Calculated properties

Compound	System	Method	Remark	Fermi level minus the valence band maximum with 3×10¹³ holes per cm² [meV]	Fermi level minus the valence band maximum with 1×10¹³ holes per cm² [meV]	Fermi level minus the valence band maximum with 0.3×10¹³ holes per cm² [meV]	Fermi level minus the conduction band minimum with 0.3×10¹³ electrons per cm² [meV]	Fermi level minus the conduction band minimum with 1×10¹³ electrons per cm² [meV]	Fermi level minus the conduction band minimum with 3×10¹³ electrons per cm² [meV]
4-layer stack of H-MoTe2 in AbA BcB AbA BcB stacking	sites lettered from the bottom, anions in capitals, doped by two symmetric gates, carriers at 300 K, atoms held fixed	r²SCAN+rVV10	not checked against measurements; rough if the carriers fill a light pocket	0	23	53	-79	-48	-17